Computed values

the reaction RuCl4* → RuCl3* + Cl* on Ru(0001) precovered with 4.9 C2H5 per nm² (1.02 nm² cell) was studied in r2SCAN+rVV10//rev-vdW-DF2 (remark: the same calculation in rev-vdW-DF2 missed its lab check on clean surfaces' barriers; the layer has a lower arrangement that the search missed; the barrier may be too high, as the path starts above the reactants' lowest state; the layer rearranges into a higher form than its reference, and a lower one may exist; the search may have missed a lower arrangement of the layer; any barrier to entering the layer is left out; may be bound too weakly, as this method favours another spin), where its saddle-point energy with respect to the gaseous reactant equals -3.67 eV.
the elementary step SiH₄* → SiH₃* + H* on the Si termination of NbSi₂(101̄2) at 5.2 nm⁻² I precoverage (surface cell area 1.53 nm²) was studied in RPBE//rev-vdW-DF2 (remark: the surface itself rearranges; the layer rearranges into a higher form than its reference, and a lower one may exist), where its saddle-point energy with respect to the gaseous reactant equals 0.53 eV and its ETS(covered) − ETS(clean), both relative to the gas phase equals 0.71 eV.
Within RPBE//rev-vdW-DF2, the reaction HCl* → Cl* + H* on Mo(321) precovered with 7.2 Cl per nm² (1.11 nm² cell) (remark: the saddle has no imaginary mode on a rigid slab; any barrier to entering the layer is left out; the saddle is mainly another motion than the bond's breaking) is found to have a saddle-point energy with respect to the gaseous reactant of 0.26 eV.
Within RPBE//rev-vdW-DF2, the reaction Rh(MeCp)(chd)* → Rh(cyclo[CH2CHCHCHCHCH])(MeCp)* + H* on Rh(211) precovered with 7.9 NH per nm² (1.78 nm² cell, chd: 1,3-cyclohexadiene) (remark: the barrier may be too low, as DFT didn't follow the whole path) is found to have a saddle-point energy with respect to the gaseous reactant of 4.77 eV.
Within RPBE//rev-vdW-DF2, the reaction Ni(CH2CHCH2)(Cp)* → Ni(CH2CHCH)(Cp)* + H* on Al/Ni-terminated NiAl(110) precovered with 5.3 CH3 per nm² (0.94 nm² cell) is found to have a saddle-point energy with respect to the gaseous reactant of 2.01 eV and an ETS(covered) − ETS(clean), both relative to the gas phase of 0.44 eV.
the formation of SiH₂N(CH₃)₂* and H* from SiH₃N(CH₃)₂* on the Ni/Si-terminated NiSi(111) slab with Ni preadsorbed at an areal density of 7.8 nm⁻² (surface cell area 1.16 nm²) was studied in rev-vdW-DF2 (remark: this method missed its lab check on clean surfaces' barriers), where its saddle-point energy with respect to the gaseous reactant equals -2.33 eV.
Within RPBE//rev-vdW-DF2, SiH₃N(CH₃)₂* dissociation to N(CH₃)₂* and SiH₃* on the Si-terminated TaSi₂(101̄2) surface at a precoverage of 17.7 Ta nm⁻² (surface cell area 1.53 nm²) (remark: the layer has a lower arrangement that the search missed; further bonds break past the saddle) is found to have a saddle-point energy with respect to the gaseous reactant of -2.45 eV.
Within rev-vdW-DF2, the reaction Ir(C2H4)2(acac)* → Ir(C2H4)(acac)* + C2H4* on Ir(211) precovered with 2.2 Si per nm² (1.82 nm² cell, acac: acetylacetonate) (remark: this method missed its lab check on clean surfaces' barriers; only an estimate, as no saddle converged) is found to have a saddle-point energy with respect to the gaseous reactant of -3.03 eV.
Al(C₂H₅)₃* dissociation to Al(C₂H₅)₂* and C₂H₅* on the Al-terminated Al₃Ta(110) surface at a precoverage of 5.7 Br nm⁻² (surface cell area 1.4 nm²) was studied in optB88-vdW//rev-vdW-DF2 (remark: the same calculation in rev-vdW-DF2 missed its lab check on clean surfaces' barriers; the barrier may be far too high, as the path may not begin at the reactant's lowest pose; the layer rearranges into a higher form than its reference, and a lower one may exist; any barrier to entering the layer is left out; only an estimate, as no saddle converged), where its saddle-point energy with respect to the gaseous reactant equals -0.98 eV.
the formation of AlH₃* and N(CH₃)₃* from AlH₃(N(CH₃)₃)* on the (111)-oriented Pt surface was studied in RPBE//rev-vdW-DF2 (remark: the path may rise further; it probably has a faster way to split; only an estimate, as no saddle converged; further bonds break past the saddle), where its saddle-point energy with respect to the gaseous reactant equals 0.69 eV.
Within rev-vdW-DF2, the reaction AlH(CH3)2* → Al(CH3)2* + H* on Al-terminated γ-TiAl(110) precovered with 17.5 F per nm² (surface cell area 1.37 nm²) (remark: this method missed its lab check on clean surfaces' barriers; the layer has a lower arrangement that the search missed; the barrier may be too high, as the path starts above the reactants' lowest state; the surface itself rearranges; the layer rearranges into a higher form than its reference, and a lower one may exist; the search may have missed a lower arrangement of the layer; may include a further rebuilding of the surface; any barrier to entering the layer is left out) is found to have a saddle-point energy with respect to the gaseous reactant of -0.12 eV.
the reaction Ni(CH2CHCH2)(Cp)* → Ni(CH2CHCH)(Cp)* + H* on Ni-terminated δ-Ni2Si(100) (axes b < a < c) precovered with 7.6 H per nm² (surface cell area 1.05 nm²) was studied in optB88-vdW//rev-vdW-DF2 (remark: the same calculation in rev-vdW-DF2 missed its lab check on clean surfaces' barriers; the barrier may be too high, as the path starts above the reactants' lowest state; the layer rearranges into a higher form than its reference, and a lower one may exist), where its saddle-point energy with respect to the gaseous reactant equals -0.71 eV.